When Cl(O) (5-fold site) in Ba2 La1 Nb1 O6 (C2/m) (16.7% Cl substitution) is calculated with r2SCAN, the net magnetic moment of the simulation cell (spin only) is 1 μ_B and the largest on-site spin moment is 0.642 μ_B. We ran PBEsol on V(Sn)⁰ in Ge1 O4 Sn1 (P4̄2₁m) (24-atom host supercell) and found that its net magnetic moment of the simulation cell (spin only) is 3.969 μ_B and its largest on-site spin moment is 0.366 μ_B. When C substituting for O (site 1 of 3) in BaTiO3 (Pmm2) (under +1.5% of biaxial strain in the (100) plane, 16.7% C) is calculated with LAK, the net magnetic moment of the simulation cell (spin only) is 2 μ_B and the largest on-site spin moment is 0.807 μ_B. We ran PBE on a neutral Li-on-Nb antisite in Li2TaNbO6 (R3) (40-atom cell) and found that its net magnetic moment of the simulation cell (spin only) is 4 μ_B and its largest on-site spin moment is 0.897 μ_B. When Al(Si) (site 2 of 3) in N8 Si3 Sn3 (Pm) (1 of 6 replaced) is calculated with WC (remark: doubtful: the moment doesn't fit the electron count, so bands are partly filled on this k-mesh), the net magnetic moment of the simulation cell (spin only) is 0.774 μ_B and the largest on-site spin moment is 0.143 μ_B. When In(Si) (site 1 of 5) in Ge1 N8 Si5 (Pm) (1 of 10 replaced) is calculated with revPBE+D3(BJ) (remark: doubtful: the moment doesn't fit the electron count, so bands are partly filled on this k-mesh), the net magnetic moment of the simulation cell (spin only) is 0.768 μ_B and the largest on-site spin moment is 0.246 μ_B. We ran PBEsol on V(N)⁰ (next to 3 Si) in Ge3 N8 Si3 (R3) (28-atom host supercell) and found that its net magnetic moment of the simulation cell (spin only) is 1 μ_B and its largest on-site spin moment is 0.097 μ_B. We ran SCAN on V(Si)⁰ in silicon carbide (I4̄m2) (32-atom simulation cell, +1% equibiaxial strain parallel to (001)) and found that its net magnetic moment of the simulation cell (spin only) is 2.002 μ_B and its largest on-site spin moment is 0.158 μ_B. When B(Ge) (site 2 of 2) in germanium dioxide (Cmmm) (25% B doping, +0.75% biaxial strain in the (110) plane) is calculated with PBEsol (remark: doubtful: the moment doesn't fit the electron count, so bands are partly filled on this k-mesh), the net magnetic moment of the simulation cell (spin only) is 0.873 μ_B and the largest on-site spin moment is 0.216 μ_B. When V(Co)⁰ in rhombohedral perovskite lanthanum cobaltite (40-atom host supercell) is calculated with HSEsol (remark: doubtful), the net magnetic moment of the simulation cell (spin only) is 11 μ_B and the largest on-site spin moment is 1.949 μ_B. We ran r2SCAN on Ag(Si) in hafnium silicate (F4̄3m) (1 of 4 replaced) and found that its net magnetic moment of the simulation cell (spin only) is 1 μ_B and its largest on-site spin moment is 0.196 μ_B. We ran PBEsol on Y(Zr) (site 1 of 2) in Hf1 O8 Zr3 (I4̄2m) (1 of 6 replaced) and found that its net magnetic moment of the simulation cell (spin only) is 0.915 μ_B and its largest on-site spin moment is 0.097 μ_B. We ran HSE06 on V(Br)⁰ in a sheet of Br1 P1 Ti1 (36-atom host supercell) and found that its net magnetic moment of the simulation cell (spin only) is 1 μ_B and its largest on-site spin moment is 0.556 μ_B. When N substituting for O in alpha-quartz SiO2 (P3221) (16.7% N) is calculated with PBE, the net magnetic moment of the simulation cell (spin only) is 1 μ_B and the largest on-site spin moment is 0.714 μ_B. When In substituting for Cd in CdMgCl4 (I-4) (1 in 5) is calculated with PBE, the net magnetic moment of the simulation cell (spin only) is 0.999 μ_B and the largest on-site spin moment is 0.346 μ_B. When V(Al)⁰ in Al1 N4 Sc1 Y2 (R3m) (32-atom host supercell) is calculated with r2SCAN (remark: doubtful: the moment doesn't fit the electron count, so bands are partly filled on this k-mesh), the net magnetic moment of the simulation cell (spin only) is 2.852 μ_B and the largest on-site spin moment is 0.344 μ_B. When Hᵢ⁰ in sodium arsenide (P6₃/mmc) (24-atom host supercell) is calculated with PBE (remark: doubtful), the net magnetic moment of the simulation cell (spin only) is 0.424 μ_B and the largest on-site spin moment is 0.036 μ_B. We ran revPBE+D3 on Sb(S) in Ga4 S1 Se2 Te1 (P3m1) (1 of 4 replaced) (remark: doubtful: the moment doesn't fit the electron count, so bands are partly filled on this k-mesh) and found that its net magnetic moment of the simulation cell (spin only) is 0.552 μ_B and its largest on-site spin moment is 0.114 μ_B. We ran r2SCAN on a neutral Sc vacancy in In2ScGaO6 (R3) (40-atom cell) and found that its net magnetic moment of the simulation cell (spin only) is 3 μ_B and its largest on-site spin moment is 0.509 μ_B. We ran PBE on V(Pt)⁰ in Cd1 F6 Pt1 (R3̄) (32-atom host supercell) and found that its net magnetic moment of the simulation cell (spin only) is 4 μ_B and its largest on-site spin moment is 0.309 μ_B. When S(Pb)⁰ in galena (lead sulfide) (32-atom host supercell) is calculated with optB86b-vdW, the net magnetic moment of the simulation cell (spin only) is 2 μ_B and the largest on-site spin moment is 0.539 μ_B. When V(N)⁰ in Al3 As1 N1 P1 (Imm2) (30-atom host supercell) is calculated with r2SCAN, the net magnetic moment of the simulation cell (spin only) is 0.996 μ_B and the largest on-site spin moment is 0.039 μ_B. When V(Cd)⁰ (site 1 of 5) in Cd5 S3 Se2 (Cm) (30-atom host supercell) is calculated with WC (remark: doubtful), the net magnetic moment of the simulation cell (spin only) is 0.431 μ_B and the largest on-site spin moment is 0.055 μ_B. We ran PBE on Ga(P)⁰ in Al1 Ga1 P2 (P4̄m2) (32-atom host supercell) (remark: doubtful) and found that its net magnetic moment of the simulation cell (spin only) is 1.921 μ_B. When a neutral Mg vacancy in Mg3ZnO4 (Pm-3m) (32-atom cell) is calculated with PBE (remark: doubtful: the moment doesn't fit the electron count, so bands are partly filled on this k-mesh), the net magnetic moment of the simulation cell (spin only) is 0.961 μ_B and the largest on-site spin moment is 0.060 μ_B. We ran r2SCAN on C(N) (next to 3 In and 1 Sc) in In1 N2 Sc1 (P3m1) (1 of 18 replaced) and found that its net magnetic moment of the simulation cell (spin only) is 1 μ_B and its largest on-site spin moment is 0.483 μ_B. We ran PBEsol on Si(N) (next to 1 Ga, 2 Mg and 1 Sn) in Ga1 Mg1 N4 Sc1 Sn1 (Pm) (biaxially strained by +3.6% in the ordered crystal's own (100) plane, 1 out of 16) and found that its net magnetic moment of the simulation cell (spin only) is 1 μ_B and its largest on-site spin moment is 0.214 μ_B. We ran mBJ on In(Zn) in Cd1 Mg1 Te3 Zn1 (P3m1) (1 of 4 replaced) (remark: doubtful: the moment doesn't fit the electron count, so bands are partly filled on this k-mesh) and found that its net magnetic moment of the simulation cell (spin only) is 0.556 μ_B and its largest on-site spin moment is 0.160 μ_B. We ran PBE+D3 on Cu(Cd) (site 1 of 2) in Cd2 Mg1 O4 Zn1 (P3m1) (1 of 8 replaced) (remark: doubtful: the moment doesn't fit the electron count, so bands are partly filled on this k-mesh) and found that its net magnetic moment of the simulation cell (spin only) is 1.111 μ_B and its largest on-site spin moment is 0.698 μ_B. We ran LAK on V(Mn)⁰ in manganese(II) oxide (R3̄m) (28-atom host supercell) and found that its net magnetic moment of the simulation cell (spin only) is 3 μ_B and its largest on-site spin moment is 4.464 μ_B. When Geᵢ⁰ in germanium-I (32-atom host supercell) is calculated with AM05 (remark: doubtful), the net magnetic moment of the simulation cell (spin only) is 0.005 μ_B. We ran r2SCAN on V(La)⁰ in Cs1 La1 Te3 Zn1 (Cmcm) (36-atom host supercell) (remark: doubtful: the moment doesn't fit the electron count, so bands are partly filled on this k-mesh) and found that its net magnetic moment of the simulation cell (spin only) is 2 μ_B and its largest on-site spin moment is 0.235 μ_B.